{"formula": "β-Ga2O3", "sg": "C2/m", "case": "Mg on Ga's site next to Si on Ga's site, in its lowest form at each charge", "xc": "HSE06 hybrid DFT", "remark": "not checked against measurements", "Ω_rel at q = 0 [Å3]": -1.8, "slope of the defect formation energy versus biaxial strain in the (001) plane (tensile positive) for charge state 0 [meV/%]": 11, "strain derivative of the defect formation energy under uniaxial tension along [100], charge state 0 [meV/%]": -10}
{"formula": "hexagonal La₂O₃", "case": "V_La-Ca_La pair, ground-state configuration along the migration path", "xc": "r2SCAN meta-GGA", "remark": "the pair may not be bound; a rival form or path lies close; an unsure charge correction; not checked against measurements", "relaxation volume of the defect with charge -4, electron chemical potential at the VBM [Å3]": 6.8, "relaxation volume for q = -4, E_F at the CBM [Å3]": 5.7}
{"formula": "Si", "case": "Sn_Si-Se_Si pair, lowest formation energy configuration for each q", "xc": "DD-r2SCAN", "relaxation volume of the defect with charge +2, electron chemical potential at the VBM [Å3]": 16.8, "relaxation volume for q = +2, E_F at the CBM [Å3]": 11.4, "biaxial strain coefficient of the formation energy ((001) plane, tensile strain positive) in charge state +2, Fermi energy at the valence-band maximum [meV/%]": -132, "strain sensitivity of the defect formation energy under [110] uniaxial tensile stress, signed minimum over orientations (q = +2, Fermi level at VBM) [meV/%]": -65, "maximum strain derivative of the defect formation energy over orientations, uniaxial tension along [110], charge state +2, Fermi level at the VBM [meV/%]": -58}
{"formula": "rhombohedral AlLaO₃", "case": "Feᵢ defect, ground-state configuration along the migration path", "xc": "r2SCAN meta-GGA", "remark": "rough, as the host's stress is far from linear; a rival form or path lies close; not checked against measurements", "relaxation volume of the defect with charge +3, electron chemical potential at the VBM [Å3]": 19.6, "relaxation volume for q = +3, E_F at the CBM [Å3]": 16.7}
{"formula": "ZrB2", "sg": "P6/mmm", "case": "Cl trapped at a vacancy of B, Cl next to 3 B and 6 Zr", "xc": "r2SCAN meta-GGA", "remark": "rough, from a coarse k-mesh", "relaxation volume [Å3]": 10.3}
{"formula": "AlN", "case": "Si_Al-Be_Al pair, lowest formation energy configuration for each q", "xc": "DD-r2SCAN", "remark": "not checked against measurements", "Ω_rel at q = 0 [Å3]": -7.5, "slope of the defect formation energy versus biaxial strain in the (001) plane (tensile positive) for charge state 0 [meV/%]": 158, "minimum ∂E_form/∂ε over orientations, uniaxial tension along [100] with lateral relaxation, charge state 0 [meV/%]": 51, "strain sensitivity of the defect formation energy under [100] uniaxial tensile stress, signed maximum over orientations (q = 0) [meV/%]": 65}
{"formula": "InP", "case": "vanadium replacing indium, lowest formation energy configuration for each q", "xc": "HSE06 hybrid DFT", "Ω_rel at q = 0 [Å3]": -9.8, "slope of the defect formation energy versus biaxial strain in the (001) plane (tensile positive) for charge state 0 [meV/%]": 39, "strain derivative of the defect formation energy under uniaxial tension along [110], charge state 0 [meV/%]": 19}
{"formula": "rutile GeO₂", "case": "Sb_Ge-Ga_Ge pair, lowest formation energy configuration for each q", "xc": "r2SCAN meta-GGA", "remark": "not checked against measurements", "Ω_rel at q = 0 [Å3]": 9.0, "slope of the defect formation energy versus biaxial strain in the (001) plane (tensile positive) for charge state 0 [meV/%]": -142, "strain derivative of the defect formation energy under uniaxial tension along [100], charge state 0 [meV/%]": -38}
{"formula": "zinc-blende GaAs", "sg": "F-43m", "case": "Mo on Ga's site, in its lowest form at each charge", "xc": "HSE06 hybrid DFT", "relaxation volume of the defect with charge -1, electron chemical potential at the VBM [Å3]": 2.0, "relaxation volume for q = -1, E_F at the CBM [Å3]": -16.7, "biaxial strain coefficient of the formation energy ((001) plane, tensile strain positive) in charge state -1, Fermi energy at the valence-band maximum [meV/%]": -11, "dE_f/dε (uniaxial stress ∥ [110], tensile ε > 0, q = -1, E_F = E_VBM) [meV/%]": -5}
{"formula": "Au", "case": "P_Au defect", "xc": "RPBE", "remark": "the same calculation in PBEsol missed its lab check", "relaxation volume [Å3]": 1.0, "dE_f/dε for biaxial strain in the (111) plane, tension positive [meV/%]": -4, "strain sensitivity of the defect formation energy under [100] uniaxial tensile stress, signed minimum over orientations [meV/%]": -3, "dE_f/dε for uniaxial stress ∥ [100] (ε > 0 in tension, max. over orientations) [meV/%]": 1}
{"formula": "ZrSiO4", "sg": "I41/amd", "case": "P on Si's site next to a vacancy of Si, in its lowest form at each charge", "xc": "HSE06 hybrid DFT", "remark": "not checked against measurements", "relaxation volume of the defect with charge -3, electron chemical potential at the VBM [Å3]": 11.6, "relaxation volume for q = -3, E_F at the CBM [Å3]": -1.6, "biaxial strain coefficient of the formation energy ((001) plane, tensile strain positive) in charge state -3, Fermi energy at the valence-band maximum [meV/%]": -169, "strain sensitivity of the defect formation energy under [100] uniaxial tensile stress, signed minimum over orientations (q = -3, Fermi level at VBM) [meV/%]": -82, "maximum strain derivative of the defect formation energy over orientations, uniaxial tension along [100], charge state -3, Fermi level at the VBM [meV/%]": -79}
{"formula": "monoclinic HfO₂", "case": "Y_Hf-Nb_Hf pair, lowest formation energy configuration for each q", "xc": "DD-r2SCAN", "remark": "not checked against measurements", "Ω_rel at q = 0 [Å3]": 3.2, "slope of the defect formation energy versus biaxial strain in the (001) plane (tensile positive) for charge state 0 [meV/%]": -54, "strain derivative of the defect formation energy under uniaxial tension along [100], charge state 0 [meV/%]": -17}